Calculated properties

- Ca4Ni3CoSi8O24 (P2, No. 3): r2SCAN+U largest atomic moment 2.63 μB, magnetisation 0.03 T, lead of parallel spins over the best other order -2 meV per magnetic atom
- orthorhombic SrZrO3 (Pnma, No. 62): r2SCAN density 5.42 g/cm³, energy above competing phases -38 meV/atom, cohesive energy 6.79 eV/atom; vs measured: density = 5.48 g/cm³
- ErVGe (erbium vanadium germanide) (P4/nmm, No. 129): r2SCAN (remark: 4f moments left out) largest atomic moment 0.18 μB, magnetisation 0.13 T, size of the spin polarisation at Fermi level 38 %
- CuFeGaRhO5 (P3m1): r2SCAN+U+rVV10 formation energy -1.39 eV/atom
- Ba2La2NiAs4 (barium lanthanum nickel arsenide) (P21/c, No. 14): r2SCAN (remark: the magnetic order is undecided) largest atomic moment 0.23 μB, magnetisation 0.01 T, size of the spin polarisation at Fermi level 27 %, lead of parallel spins over the best other order 0.0 meV per magnetic atom
- Ag2BiGeO5 (P-1, No. 2): r2SCAN+rVV10 density 7.40 g/cm³, energy above competing phases 75 meV/atom, cohesive energy 4.04 eV/atom
- In3WN5 (indium tungsten nitride) (P21, No. 4): r2SCAN density 6.62 g/cm³, energy above competing phases 77 meV/atom, cohesive energy 4.49 eV/atom
- FeVO4 (iron vanadium oxide) (Pc, No. 7): r2SCAN+U shear modulus 61 GPa, Young's modulus 157 GPa